DFT results

We ran harmonic transition-state theory on rev-vdW-DF2 on the reaction Ir(C2H4)2(acac)* → Ir(C2H4)2* + acac* on Ir(111) precovered with 15.5 Zn per nm² (1.61 nm² cell, acac: acetylacetonate) (remark: this method missed its lab check on clean surfaces' barriers; the barrier may be far too high, as the path may not begin at the reactant's lowest pose; the saddle is mainly another motion than the bond's breaking; may be too fast, as any rise to the separated fragments isn't counted) and found that its log10 of the forward rate constant in s⁻¹ (200 °C) is 6.2, its log10 of the forward rate constant in s⁻¹ (300 °C) is 7.2, its log10 of the forward rate constant in s⁻¹ (400 °C) is 8.0 and its log10 of the reaction probability per collision from the gas (300 °C) is -4.2.

We ran harmonic transition-state theory on RPBE//rev-vdW-DF2 on the reaction Si2Cl6* → SiCl2SiCl3* + Cl* on Si-terminated CoSi2(111) precovered with 16.1 Si per nm² (1.12 nm² cell) (remark: may be too fast, as any rise to the separated fragments isn't counted; the reactant is unbound in this method, so this means little) and found that its log10 of the forward rate constant in s⁻¹ (200 °C) is -0.5, its log10 of the forward rate constant in s⁻¹ (300 °C) is 1.7 and its log10 of the forward rate constant in s⁻¹ (400 °C) is 3.3.

We ran harmonic transition-state theory on r2SCAN+rVV10//rev-vdW-DF2 on the elementary step Al(CH₂CHCH₂)I* + * → AlI* + CH₂CHCH₂* on Al-terminated NiAl(100) (remark: the same calculation in rev-vdW-DF2 missed its lab check on barriers; the saddle has no imaginary mode on a rigid slab; the barrier may be too low, as DFT didn't follow the whole path) and found that its log10 of the forward rate constant in s⁻¹ (200 °C) is 11.7, its log10 of the forward rate constant in s⁻¹ (300 °C) is 11.9, its log10 of the forward rate constant in s⁻¹ (400 °C) is 12.0 and its log10 of the backward rate constant in s⁻¹ (300 °C, per site at unit coverages) is 5.1.

We ran harmonic transition-state theory on r2SCAN+rVV10//rev-vdW-DF2 on the reaction AlClI2* → AlClI* + I* on Al/Cu-terminated η2-CuAl(001) (axes b < c < a) (remark: the same calculation in rev-vdW-DF2 missed its lab check on barriers) and found that its log10 of the forward rate constant in s⁻¹ (200 °C) is 8.0, its log10 of the forward rate constant in s⁻¹ (300 °C) is 8.8, its log10 of the forward rate constant in s⁻¹ (400 °C) is 9.4, its log10 of the backward rate constant in s⁻¹ (300 °C, per site at unit coverages) is 9.2 and its log10 of the reaction probability per collision from the gas (300 °C) is 0.0.

When the reaction Ti(CH3)2Cp2* → Ti(CH3)2(Cp)* + (Cp)* on N/Ti-terminated TiN(100) is calculated with harmonic transition-state theory on rev-vdW-DF2 (remark: this method missed its lab check on barriers; DFT didn't follow the whole path), the log10 of the forward rate constant in s⁻¹ (200 °C) is 0.2, the log10 of the forward rate constant in s⁻¹ (300 °C) is 2.4, the log10 of the forward rate constant in s⁻¹ (400 °C) is 4.0, the log10 of the backward rate constant in s⁻¹ (300 °C, per site at unit coverages) is -8.1 and the log10 of the reaction probability per collision from the gas (300 °C) is -7.6.

When the MoO₂(acac)2* → MoO(acac)2* + O* step on the (321) facet of Mo with a preadsorbed H layer of 7.8 per nm² (1.67 nm² cell, acac: acetylacetonate) is calculated with harmonic transition-state theory on optB88-vdW//rev-vdW-DF2 (remark: the same calculation in rev-vdW-DF2 missed its lab check on clean surfaces' barriers; the barrier may be far too high, as the path may not begin at the reactant's lowest pose; no saddle was found on the path; may be too fast, as any rise to the separated fragments isn't counted), the log10 of the forward rate constant in s⁻¹ (200 °C) is 2.4, the log10 of the forward rate constant in s⁻¹ (300 °C) is 4.4, the log10 of the forward rate constant in s⁻¹ (400 °C) is 5.7 and the log10 of the reaction probability per collision from the gas (300 °C, if the layer doesn't block it) is 0.0.

We ran harmonic transition-state theory on optB88-vdW//rev-vdW-DF2 on the bond scission of adsorbed CCO that gives C2* and O* on rhodium (100) (remark: the same calculation in rev-vdW-DF2 missed its lab check on barriers) and found that its log10 of the forward rate constant in s⁻¹ (200 °C) is -14.3, its log10 of the forward rate constant in s⁻¹ (300 °C) is -9.7, its log10 of the forward rate constant in s⁻¹ (400 °C) is -6.5 and its log10 of the backward rate constant in s⁻¹ (300 °C, per site at unit coverages) is -1.1.

We ran harmonic transition-state theory on rev-vdW-DF2 on the decomposition of chemisorbed or physisorbed Hf(NH₃)I₃ to surface-bound Hf(NH₃)I₂ and I on Hf/N-terminated HfN(100) (remark: this method missed its lab check on barriers) and found that its log10 of the forward rate constant in s⁻¹ (200 °C) is 10.2, its log10 of the forward rate constant in s⁻¹ (300 °C) is 10.6, its log10 of the forward rate constant in s⁻¹ (400 °C) is 10.9 and its log10 of the backward rate constant in s⁻¹ (300 °C, per site at unit coverages) is 11.1.

When Al(C₂H₅)Cl* → Al(C₂H₅)* + Cl* on θ-CuAl₂(101) (Al/Cu-terminated) is calculated with harmonic transition-state theory on RPBE//rev-vdW-DF2 (remark: the surface itself rearranges), the log10 of the forward rate constant in s⁻¹ (200 °C) is 9.4, the log10 of the forward rate constant in s⁻¹ (300 °C) is 9.9, the log10 of the forward rate constant in s⁻¹ (400 °C) is 10.2 and the log10 of the backward rate constant in s⁻¹ (300 °C, per site at unit coverages) is 9.2.

We ran harmonic transition-state theory on r2SCAN+rVV10//rev-vdW-DF2 on the elementary step Al(C₂H₅)F₂* → AlF₂* + C₂H₅* on RuAl(110) with mixed Al/Ru termination (remark: the same calculation in rev-vdW-DF2 missed its lab check on barriers; the slab's lower magnetic state isn't used) and found that its log10 of the forward rate constant in s⁻¹ (200 °C) is 12.0, its log10 of the forward rate constant in s⁻¹ (300 °C) is 12.1, its log10 of the forward rate constant in s⁻¹ (400 °C) is 12.3, its log10 of the backward rate constant in s⁻¹ (300 °C, per site at unit coverages) is 9.6 and its log10 of the reaction probability per collision from the gas (300 °C) is 0.0.

We ran harmonic transition-state theory on r2SCAN+rVV10//rev-vdW-DF2 on the elementary step Si₂Cl₆* → SiCl₂SiCl₃* + Cl* on the Si termination of NbSi₂(101̄2) at 5.2 nm⁻² Br precoverage (surface cell area 1.53 nm²) (remark: the same calculation in rev-vdW-DF2 missed its lab check on clean surfaces' barriers; the surface itself rearranges; DFT didn't follow the whole path; may be too fast, as any rise to the separated fragments isn't counted) and found that its log10 of the forward rate constant in s⁻¹ (200 °C) is 0.6, its log10 of the forward rate constant in s⁻¹ (300 °C) is 2.6 and its log10 of the forward rate constant in s⁻¹ (400 °C) is 4.0.

When decomposition of adsorbed Al(CH₃)₃ to adsorbed Al(CH₃)₂ and adsorbed CH₃ on Ru(0001) with 11.8 preadsorbed F atoms per nm² (surface cell area 1.02 nm²) is calculated with harmonic transition-state theory on rev-vdW-DF2 (remark: this method missed its lab check on clean surfaces' barriers; it may split as it lands; no saddle, as the path falls straight to the products; may be too fast, as any rise to the separated fragments isn't counted), the log10 of the forward rate constant in s⁻¹ (200 °C) is 13.0, the log10 of the forward rate constant in s⁻¹ (300 °C) is 13.1 and the log10 of the forward rate constant in s⁻¹ (400 °C) is 13.1.